According to r2SCAN meta-GGA, Rb2NaZnF6 (space group Fm-3m) has a permittivity at 633 nm (ε1) of 2.3 and a permittivity at 633 nm (ε2) of 0.03.

According to r2SCAN meta-GGA, Hf2NiRu (space group P4/mmm, #123) has a mean Bader basin volume (Hf) of 13.5 Å³, a mean Bader basin volume (Ni) of 17.4 Å³ and a mean Bader basin volume (Ru) of 21.1 Å³.

According to r2SCAN meta-GGA, Mo3Cr2MnB4 (space group Amm2, #38) has a field gradient Vzz (Cr) of 1.53 ×10²¹ V/m², a field gradient's asymmetry (Cr) of 0.90, a quadrupole coupling size (Cr) of 5.54 MHz, a highest NQR line (Cr) of 3.12 MHz, a field gradient Vzz (Mn) of 0.83 ×10²¹ V/m² and a field gradient's asymmetry (Mn) of 0.94.

At the r2SCAN meta-GGA level, SrAg2Se2 (space group I4/mmm, #139) shows a bulk modulus of 57 GPa.

According to r²SCAN+rVV10, Na3MgIn3Br8 (space group R-3m) has a distance to the next valence band of 0.27 eV.

At the r2SCAN meta-GGA level, SrTaNbIr2 (space group I-4m2, #119) shows a colour CIELAB (L*) of 70, a colour CIELAB (a*) of 3, a colour CIELAB (b*) of -4 and a colour CIELAB (C*) of 5.

According to r2SCAN meta-GGA, SrYCuSi3 (space group Fmmm) has a field gradient Vzz (Cu) of 3.65 ×10²¹ V/m², a field gradient's asymmetry (Cu) of 0.01, a quadrupole coupling size (Cu) of 19.4 MHz and a highest NQR line (Cu) of 9.72 MHz.

According to r²SCAN+U, Ag3NpF8 (space group I4/mmm) has an electrons per atom (filled shells, Ag 4d) of 9.8, a band centre from the Fermi level (filled shells, Ag 4d) of -1.01 eV, an electrons per atom (filled shells, Np 6d) of 1.2, a band centre from the Fermi level (filled shells, Np 6d) of -4.91 eV, an electrons per atom (filled shells, Np 5f) of 3.5 and a band centre from the Fermi level (filled shells, Np 5f) of -1.24 eV.

According to r²SCAN+U, NaLiFe(PO4)F (space group Pnma, #62) has a mean Bader basin volume (Na) of 8.1 Å³, a mean Bader basin volume (Li) of 3.3 Å³, a mean Bader basin volume (Fe) of 9.5 Å³, a mean Bader basin volume (P) of 2.8 Å³, a mean Bader basin volume (O) of 15.4 Å³ and a mean Bader basin volume (F) of 14.1 Å³.

According to r2SCAN meta-GGA, TiCoSi (space group Pnma, #62) has a states at the Fermi level per eV per atom of its element (Ti 3d) of 0.71, a states at the Fermi level per eV per atom of its element (Co 3d) of 0.48 and a states at the Fermi level per eV per atom of its element (Si 3p) of 0.098.

According to r2SCAN meta-GGA, Ca2IrCu (space group Amm2, #38) has an interband ε2 (0.5 eV) of 64, an interband ε2 (0.75 eV) of 38, an interband ε2 (1 eV) of 28, an interband ε2 (1.25 eV) of 19, an interband ε2 (1.5 eV) of 17 and an interband ε2 (2 eV) of 16.

At the r2SCAN meta-GGA level, ScPuF6 (space group Fm-3m, #225) shows a nearest neighbours (Sc–F) of 2.02 Å and a nearest neighbours (Pu–F) of 2.29 Å.